Simulation summary

Fe7Ge (Fm-3m)
functional: SevenNet-l3i5 (machine-learned potential)
frequency of the lowest Γ-point optical mode (negative values denote imaginary frequencies): 85.33 cm-1

AlSiO₃ (P-31m, no. 162)
functional: DFT-PBEsol
frequency of the lowest Γ-point optical mode (negative values denote imaginary frequencies): 265.2 cm-1
orientationally averaged electronic relative permittivity εr,∞: 3.154
static refractive index n(0) averaged over directions: 1.776
Δn (ne − no): 0.024

IrSr₃C₃P₂N (Pm, no. 6)
functional: DFT-PBEsol
frequency of the lowest Γ-point optical mode (negative values denote imaginary frequencies): 47.77 cm-1

GaNi₂Cr (P4/mmm, no. 123)
functional: DFT-r2SCAN
frequency of the lowest Γ-point optical mode (negative values denote imaginary frequencies): 168.0 cm-1

PtSnS₄ (P2/m, no. 10)
functional: rVV10
frequency of the lowest Γ-point optical mode (negative values denote imaginary frequencies): 97.48 cm-1

Mg3HfTi2Ni6 (Cmmm)
functional: MACE-MPA-0 (machine-learned potential)
frequency of the lowest Γ-point optical mode (negative values denote imaginary frequencies): 77.40 cm-1

SnGa₂MgN₄ (Pmm2, no. 25)
functional: PET-MAD-S 1.6 (machine-learned potential)
frequency of the lowest Γ-point optical mode (negative values denote imaginary frequencies): -194.9 cm-1

C₆H₂Br₂N₂O (P2₁2₁2₁, no. 19)
functional: r²SCAN+D3(BJ)
frequency of the lowest Γ-point optical mode (negative values denote imaginary frequencies): 17.16 cm-1

BiNiPd₆ (P4/mmm, no. 123)
functional: PET-OMat-S (machine-learned potential)
frequency of the lowest Γ-point optical mode (negative values denote imaginary frequencies): 67.25 cm-1

strontium digallide (P6/mmm, no. 191), uniaxial strain ∥ [1-100]: +3%
functional: PBEsol+D3(BJ)
frequency of the lowest Γ-point optical mode (negative values denote imaginary frequencies): 73.28 cm-1

Ta₇Ti₃ (C2/m, no. 12)
functional: PET-MAD-S 1.6 (machine-learned potential)
frequency of the lowest Γ-point optical mode (negative values denote imaginary frequencies): 56.31 cm-1

GaIn₂N₃ (P-4m2, no. 115)
functional: GFN1-xTB (tight binding)
frequency of the lowest Γ-point optical mode (negative values denote imaginary frequencies): 52.60 cm-1

V5Ru4Ir (P4/mmm)
functional: PET-OMat-S (machine-learned potential)
frequency of the lowest Γ-point optical mode (negative values denote imaginary frequencies): 42.88 cm-1

AuCuK₂C₄ (P4/mmm, no. 123)
functional: PET-MAD-S 1.6+D3(BJ) (machine-learned potential)
frequency of the lowest Γ-point optical mode (negative values denote imaginary frequencies): 45.59 cm-1

CoRh₂Nb (P4/mmm, no. 123)
functional: DFT-r2SCAN
frequency of the lowest Γ-point optical mode (negative values denote imaginary frequencies): 151.2 cm-1

HfRh5 (Cmmm)
functional: MACE-MPA-0 (machine-learned potential)
frequency of the lowest Γ-point optical mode (negative values denote imaginary frequencies): 105.7 cm-1

VRu2NbN4 (P3m1)
functional: PET-OMat-S (machine-learned potential)
frequency of the lowest Γ-point optical mode (negative values denote imaginary frequencies): -107.8 cm-1

CsCuBr2 (P4/nmm)
functional: DFT-PBEsol
frequency of the lowest Γ-point optical mode (negative values denote imaginary frequencies): 12.17 cm-1

magnesium chloride, 2D slab
functional: WC
frequency of the lowest Γ-point optical mode (negative values denote imaginary frequencies): 156.3 cm-1

ordered ZnVSe₁.₅S₁.₅ (Pm, no. 6)
functional: MACE-MPA-0 (machine-learned potential)
frequency of the lowest Γ-point optical mode (negative values denote imaginary frequencies): 48.03 cm-1

InGeSb (R3m)
functional: PET-OMAD-S (machine-learned potential)
frequency of the lowest Γ-point optical mode (negative values denote imaginary frequencies): 45.18 cm-1

FeHfSi (P4/nmm, no. 129)
functional: MACE-MPA-0 (machine-learned potential)
frequency of the lowest Γ-point optical mode (negative values denote imaginary frequencies): 93.20 cm-1

AuYSrS₃ (Cmcm, no. 63)
functional: MACE-MPA-0+D3(BJ) (machine-learned potential)
frequency of the lowest Γ-point optical mode (negative values denote imaginary frequencies): 28.84 cm-1

CdPt₆Sc (P4/mmm, no. 123)
functional: SevenNet-l3i5 (machine-learned potential)
frequency of the lowest Γ-point optical mode (negative values denote imaginary frequencies): 69.88 cm-1